Formula; Space group; System; Method; Result
PtMo2Se2Te4; P-6m2; +1% equibiaxial strain in (0001); PBEsol+DMFT; "largest long-lived d-shell local moment in the paramagnetic state 0.000 Bohr magnetons; max. instantaneous d moment 1.795 Bohr magnetons; quasiparticle mass enhancement factor m*/mb 1.014"
ScHf2VC4; P2/m; -1.5% equibiaxial strain in (010); PBEsol+DMFT; "largest long-lived d-shell local moment in the paramagnetic state 0.063 Bohr magnetons; max. instantaneous d moment 1.696 Bohr magnetons; quasiparticle mass enhancement factor m*/mb 1.047"
Os2Co3Ge; P-3m1; -; PBEsol+DMFT; "largest long-lived d-shell local moment in the paramagnetic state 0.389 Bohr magnetons; max. instantaneous d moment 1.464 Bohr magnetons; quasiparticle mass enhancement factor m*/mb 1.435"
C6H18Cr2N12; R-3; at 2 GPa; PBEsol+DMFT; "largest long-lived d-shell local moment in the paramagnetic state 3.099 Bohr magnetons; max. instantaneous d moment 3.260 Bohr magnetons"